Q: What does r²SCAN give for iron cobalt boride (FeCoB2) (space group #26)?
A: The FM stabilisation energy with both spin configurations on a common structure is -8.1 meV per magnetic atom, the change in the magnetic energy difference (antiparallel minus parallel) per 1% volume increase is -2.44 meV per magnetic atom, the ratio of local moment magnitudes in the ferromagnetic state to those in the antiferromagnetic state is 0.91 and the excess volume ΔV/V of the FM configuration over the antiparallel configuration is -0.45 %.